Calculated properties

Crystal	Symmetry	Theory	Result
Ti4MoAl3	I4/mmm	PBEsol	elastic constant C33 150.2 GPa; elastic constant C44 105.3 GPa; polycrystalline Poisson's ratio ν (Hill average) 0.343; aggregate compressional wave velocity VP 6.418 km/s; polycrystalline transverse sound velocity 3.140 km/s; ΘD (elastic) 419.9 K
MgCd5S2Te4	P3m1	PBEsol	elastic constant C33 73.78 GPa; elastic constant C44 11.64 GPa; polycrystalline Poisson's ratio ν (Hill average) 0.360; aggregate compressional wave velocity VP 3.458 km/s; polycrystalline transverse sound velocity 1.615 km/s; ΘD (elastic) 173.1 K
RbScMgBr6	P312	PBEsol	elastic constant C33 14.08 GPa; elastic constant C44 5.79 GPa; polycrystalline Poisson's ratio ν (Hill average) 0.312; aggregate compressional wave velocity VP 2.590 km/s; polycrystalline transverse sound velocity 1.355 km/s; ΘD (elastic) 138.8 K
LiCa2SbO	P4/mmm	PBEsol+D3	elastic constant C33 102.4 GPa; elastic constant C44 57.87 GPa; polycrystalline Poisson's ratio ν (Hill average) 0.179; aggregate compressional wave velocity VP 5.853 km/s; polycrystalline transverse sound velocity 3.661 km/s; ΘD (elastic) 449.6 K
Mg3GaN3	P4/mmm	HSE06	elastic constant C33 280.8 GPa; elastic constant C44 9.30 GPa; polycrystalline Poisson's ratio ν (Hill average) 0.346; aggregate compressional wave velocity VP 6.526 km/s; polycrystalline transverse sound velocity 3.168 km/s; ΘD (elastic) 462.8 K
CaPtZn2	P4/mmm	optPBE-vdW	elastic constant C33 91.41 GPa; elastic constant C44 22.34 GPa; direction-averaged ωp 6.371 eV; free-carrier plasma energy in the ab plane 6.365 eV; free-carrier plasma energy in the c direction 6.381 eV; directionally averaged resistivity–mean free path product 10.95 10⁻¹⁶ Ω m²
Mo7Ag	P4/mmm	PBEsol	elastic constant C33 402.6 GPa; elastic constant C44 105.2 GPa; polycrystalline Poisson's ratio ν (Hill average) 0.327; aggregate compressional wave velocity VP 6.085 km/s; polycrystalline transverse sound velocity 3.087 km/s; ΘD (elastic) 413.0 K
KCa2InBr6	R3	PBEsol	elastic constant C33 22.39 GPa; elastic constant C44 9.94 GPa; polycrystalline Poisson's ratio ν (Hill average) 0.345; aggregate compressional wave velocity VP 2.978 km/s; polycrystalline transverse sound velocity 1.447 km/s; ΘD (elastic) 149.7 K